compound, case, functional, remark, A_iso(¹⁷⁷Hf) [MHz], axial part (A∥ − A_iso)/2 of the ¹⁷⁷Hf hyperfine tensor [MHz]
monoclinic hafnium oxide, "F_O-La_Hf, charge -1, spin 1/2, on the O site with 3 Hf at a mean 2.08 Å, about C1 symmetry, nucleus: Hf with 7 O at 2.05 to 2.23 Å, 3.36 Å from the atom with the most spin", PBEsol on HSE06 geometries, "hardly checked against measurements for such a metal; this charge is never the stable one; the orbital term is left out, and may be large; the isotropic part lacks core polarization", 16.1, -1.13